Crystal	Space group	Method	Energy of formation [eV/atom]
Ca(OH)Cl·5H₂O	C2, No. 5	r2SCAN meta-GGA	-1.3
KAuO₂	C2/m, No. 12	r2SCAN+rVV10	-0.9
LiAs2F7	Imm2	r2SCAN+rVV10	-2.4
La₂NiMnO₆	P2₁/c, No. 14	r2SCAN meta-GGA	-2.8
CaCu₂Ga	Pnma, No. 62	r2SCAN meta-GGA	-0.3
Ba₅N₂F₄	P3m1, No. 156	HSE06 hybrid DFT	-2.3
Fe₂VAl	Fm3̄m, No. 225	GGA-PBE	-0.4
Ta2W6HgBi	P4/nmm	r2SCAN+rVV10	0.0